Simulation summary

| compound | case | method | remark | result |
|---|---|---|---|---|
| an isolated pair of neutral P and Re atoms | lowest electronic state found, positive if the Re end is positive | scalar-relativistic r2SCAN | - | μ at 0.25 Å separation -0.67 D; μ at 0.3 Å separation -2.47 D; μ at 0.35 Å separation -2.30 D; μ at 0.4 Å separation -2.70 D; μ at 0.45 Å separation -1.74 D; μ at 0.5 Å separation -1.53 D |
| reaction NiCp2* → Ni(Cp)* + (Cp)* on Ni-terminated δ-Ni2Si(100) (axes b < a < c) precovered with 6.4 CH3 per nm² | supercell area of 1.57 nm² | harmonic transition-state theory on r2SCAN+rVV10//rev-vdW-DF2 | the same calculation in rev-vdW-DF2 missed its lab check on clean surfaces' barriers; a lower path may have been missed; DFT didn't follow the whole path; may be too fast, as any rise to the separated fragments isn't counted | log10 k_fwd (s⁻¹) at 200 °C -2.7; log10 k_fwd (s⁻¹) at 300 °C 0.1; log10 k_fwd (s⁻¹) at 400 °C 2.0; log10 of the reactive sticking coefficient at 300 °C, neglecting site blocking by the layer -12.5 |
| reaction Ir(CH3C(O)CHC(CH2)O)(acac)2* → Ir(acac)2* + CH3C(O)CHC(CH2)O* on Si-terminated IrSi(011) (axes b < a < c) | acac: acetylacetonate | optB88-vdW//rev-vdW-DF2 | the same calculation in rev-vdW-DF2 missed its lab check; the barrier may be too low, as DFT didn't follow the whole path; DFT didn't follow the whole path | activation barrier relative to the adsorbed reactant 1.28 eV |
| amorphous InGaZnO4 | O atom (bonded to 1 In and 2 Ga; to 1 In, 2 Ga and 1 Zn without the defect; 2.75 Å from the defect) at an O vacancy holding one H (charge +1; as H on metal; the missing O was bonded to 1 In, 1 Ga and 1 Zn; nearest metals Zn at 1.9 Å, Ga at 2.0 Å, In at 2.2 Å, Ga at 2.6 Å and Ga at 2.9 Å) | r2SCAN | such values missed their lab check; a learned potential made the glass | ¹⁷O QCC (C_Q) 4.79 MHz; quadrupolar asymmetry 0.56 |